First-principles data

We ran PBEsol on RbCdIrCl6 (space group P312) and found that its elastic constant C44 is 6.76 GPa, its Poisson's ratio from the Hill-averaged bulk and shear moduli is 0.321, its polycrystalline longitudinal sound velocity is 2.725 km s⁻¹, its polycrystalline transverse sound velocity is 1.398 km s⁻¹ and its Debye temperature from elastic wave velocities is 151.3 K.